DFT results

Task: estimate the PBE result for CdHg2SeTe2 in P3m1.
Answer: lowest q = 0 optical phonon frequency ν_opt (minus sign if imaginary) 20.84 cm-1

Q: What does PET-OMat-S (machine-learned potential) give for a freestanding sheet of Sn2GeSe6 (biaxial strain ε_∥ = +3%)?
A: The lowest q = 0 optical phonon frequency ν_opt (minus sign if imaginary) is 53.19 cm-1.

Task: estimate the WC result for ordered HgS0.5Se0.5 in P3m1.
Answer: lowest q = 0 optical phonon frequency ν_opt (minus sign if imaginary) 21.57 cm-1

Task: estimate the PET-OMat-S (machine-learned potential) result for RuCo4Si10 in C2/m.
Answer: lowest q = 0 optical phonon frequency ν_opt (minus sign if imaginary) 84.67 cm-1

Task: estimate the PET-OMat-S (machine-learned potential) result for BaZrAl6 in P4/mmm.
Answer: lowest q = 0 optical phonon frequency ν_opt (minus sign if imaginary) -105.9 cm-1

Task: estimate the LDA result for GaAlSb2 in R3m (-1% biaxial strain in the (0001) plane).
Answer: lowest q = 0 optical phonon frequency ν_opt (minus sign if imaginary) 46.42 cm-1

Q: What does r²SCAN give for ordered Zr0.5Ti0.5O2 in P2/c?
A: The lowest q = 0 optical phonon frequency ν_opt (minus sign if imaginary) is 111.9 cm-1.

Q: What does SevenNet-0 (machine-learned potential) give for BaPdS2 in Imma?
A: The lowest q = 0 optical phonon frequency ν_opt (minus sign if imaginary) is 56.31 cm-1.

Task: estimate the MACE-MPA-0 (machine-learned potential) result for CaMnSnO4 in Imma.
Answer: lowest q = 0 optical phonon frequency ν_opt (minus sign if imaginary) 98.21 cm-1

Q: What does PET-OMat-S (machine-learned potential) give for ordered W0.5Mo0.5O3 in P21?
A: The lowest q = 0 optical phonon frequency ν_opt (minus sign if imaginary) is 58.35 cm-1.

Task: estimate the rVV10 result for niobium iron antimonide in F-43m.
Answer: lowest q = 0 optical phonon frequency ν_opt (minus sign if imaginary) 196.1 cm-1

Q: What does r²SCAN give for ordered Cd0.5Zn0.5Te in P-4m2 (under biaxial strain of +2.4% in the (110) plane, other dimensions fixed)?
A: The lowest q = 0 optical phonon frequency ν_opt (minus sign if imaginary) is 47.61 cm-1.

Task: estimate the PBEsol result for Ba2AlTaO6 in Fm-3m.
Answer: lowest q = 0 optical phonon frequency ν_opt (minus sign if imaginary) 135.1 cm-1

Task: estimate the PET-MAD-S 1.6 (machine-learned potential) result for ScInGe in F-43m.
Answer: lowest q = 0 optical phonon frequency ν_opt (minus sign if imaginary) 23.70 cm-1

Q: What does PET-OMAD-S (machine-learned potential) give for Cd2Zn2S3Se in P3m1 (+3% biaxial strain parallel to (0001))?
A: The lowest q = 0 optical phonon frequency ν_opt (minus sign if imaginary) is 31.53 cm-1.

Task: estimate the PBE+D3(BJ) result for VS2 in P-3m1.
Answer: lowest q = 0 optical phonon frequency ν_opt (minus sign if imaginary) 256.3 cm-1

Task: estimate the PET-OMat-S (machine-learned potential) result for Mo7CrN8 in Cm.
Answer: lowest q = 0 optical phonon frequency ν_opt (minus sign if imaginary) -67.09 cm-1

Task: estimate the PET-OMAD-S (machine-learned potential) result for Au3In2Ag in C2/m (remark: doubtful: it relaxed to a cell whose proportions differ from the given one's by over 8%).
Answer: lowest q = 0 optical phonon frequency ν_opt (minus sign if imaginary) -33.95 cm-1

Q: What does PBE give for GaLuO3 in R32?
A: The lowest q = 0 optical phonon frequency ν_opt (minus sign if imaginary) is 114.1 cm-1.

Q: What does LDA give for Sn3Si2C in I-4m2?
A: The lowest q = 0 optical phonon frequency ν_opt (minus sign if imaginary) is 58.10 cm-1.

Task: estimate the CHGNet 0.3.0+D3(BJ) (machine-learned potential) result for ScHO2 in Cmc21.
Answer: lowest q = 0 optical phonon frequency ν_opt (minus sign if imaginary) 153.5 cm-1

Q: What does PET-OMAD-S (machine-learned potential) give for CuAu-ordered Al0.5In0.5As in P-4m2 ([110] axis strained uniaxially by +1.6%)?
A: The lowest q = 0 optical phonon frequency ν_opt (minus sign if imaginary) is 62.25 cm-1.

Task: estimate the PBE result for cobalt tetraphosphide in Immm.
Answer: lowest q = 0 optical phonon frequency ν_opt (minus sign if imaginary) -137.7 cm-1

Q: What does PET-OMat-S (machine-learned potential) give for CoAuAl6 in P-6m2?
A: The lowest q = 0 optical phonon frequency ν_opt (minus sign if imaginary) is -125.0 cm-1.